[HSE06] As2 W1 (P6_3/mmc) (remark: without LO-TO splitting): highest phonon wavenumber at q = 0 (without LO–TO splitting) = 355 cm⁻¹
[PBEsol] InGa3Al2Sb6 (Pmm2): V/N = 29.7 Å^3/atom
[optB88-vdW] Br1 Cl5 Sr3 (Amm2): V/N = 26.8 Å^3/atom
[PBEsol] In1 Lu1 S2 (P6_3/mmc) (remark: without LO-TO splitting): highest phonon wavenumber at q = 0 (without LO–TO splitting) = 282 cm⁻¹
[HSE06] Ge1 O4 Pb3 (I4mm): theoretical electronic band gap = 2.07 eV
[MS-PBEl] ZrTaAs2 (P-6m2): electronic DOS in a window of about ±0.2 eV centered on the Fermi energy = 0.501 states/eV per atom
[HSE06] InAl4PSb4 (R3m): theoretical smallest valence-to-conduction band gap at the same k-point = 0.338 eV, harmonic mean of the directional hole effective masses = 0.199 mₑ
[HSE06] CaHOBr (P63mc), on the lattice of SrHOBr: lowest optical phonon frequency at Γ (imaginary shown as negative) = 38.09 cm⁻¹
[HISS] Ga1 Li2 Te4 Tl1 (I-4): theoretical smallest valence-to-conduction band gap at the same k-point = 1.999 eV
[r2SCAN] Cu2GeS3 (Imm2): V/N = 18.3 Å^3/atom
[r2SCAN] Br6 Cs1 Ir1 K1 Rb1 (F-43m) (remark: doubtful: the cell and its end members may not have kept one structure): Cs2KIrBr6–Rb2KIrBr6 mixing energy (Fm-3m endmembers as reference) = 0.378 meV/atom
[PET-OMat-S (machine-learned potential)] Al1 Co1 Ru1 Zr1 (F-43m): speed of sound (longitudinal, polycrystalline) = 6.127 km s⁻¹, S-wave velocity of the polycrystalline material = 3.335 km s⁻¹, elastic Debye temperature θ_D = 451.7 K
[PBEsol] Al1 Li2 Pd1 (F-43m), in the Li2AgAl lattice: bulk resistivity at room temperature = 9.1 micro-ohm cm
[PBEsol] Ba2AuCu (P4/mmm) (remark: doubtful): Fermi velocity averaged over the Fermi surface = 4.106 10⁵ m/s
[PBEsol] Ba1 O10 Si2 Sr5 (Fmm2), ε_biax = -3.6% in the (001) plane: static dielectric constant ε_0 = 18.4
[AM05] ordered YSb0.2P0.8 (Immm): electronic DOS in a window of about ±0.2 eV centered on the Fermi energy = 0.135 states/eV per atom